DFT results

PBE run on CdTiBr3Cl3, sheet finished: electron affinity = 5.63 eV
PBE run on HgZnS2 (P3m1), (11-20) surface, 4.0 Å film finished: γ_surf = 0.14 J/m2
PBEsol run on ordered Cd0.5Hg0.5Te (P-4m2, No. 115) (remark: doubtful) finished: Hill-averaged shear modulus GH = 11.62 GPa, Young's modulus (Voigt–Reuss–Hill average) = 31.89 GPa, νH = 0.372, longitudinal sound speed in the polycrystalline material = 2.887 km/s, polycrystalline transverse sound velocity = 1.302 km/s, Debye temperature from elastic constants = 134.4 K
r²SCAN run on SrPd2Ge2 (I4/mmm, No. 139), (100) surface, slab thickness = 8.7 Å finished: γ_surf = 0.99 J/m2
rSCAN run on HfZrCrN3 (P3m1, No. 156), V_Cr^0, 24-atom host supercell, chemical potentials taken from the elemental phases (remark: doubtful: it includes the strain energy of another functional's geometry) finished: E_form = 0.66 eV
HSEsol run on CaCl2 (Fm-3m, No. 225), (110) surface, slab thickness = 7.0 Å finished: ionisation energy = 6.90 eV
PET-MAD-S 1.6 (machine-learned potential) run on Na2MgCl4 (Pbam, No. 55) finished: mean atomic volume = 22.2 Å3/atom
LAK run on ordered MnS0.5Se0.5 (R-3m, No. 166) finished: maximum local spin moment = 4.292 Bohr magnetons